Simulation summary

SrY4Zn5 (space group P4/mmm); r2SCAN; intensity reflection coefficient at 450 nm 49 %; intensity reflection coefficient at 550 nm 51 %; intensity reflection coefficient at 633 nm 50 %; intensity reflection coefficient at 650 nm 50 %
Ni17O4(AsO6)2(AsO4)4 (space group P2/m); r2SCAN+U; ΔH_f -1.4 eV/atom